Computed values

c-elemental silicon, complex of an As substitutional and an interstitial F atom (As_Si–F_i), charge +1, spin 1/2, about Cs symmetry, nucleus: Si with 4 Si at 2.34 to 2.36 Å, 5.51 Å from the atom with the most spin, mean of 2 alike
functional: PBEsol on HSE06 geometries
remark: this charge is never the stable one; probably depends on the cell's size
net spin on the atom (in its Voronoi cell): 0.011 electrons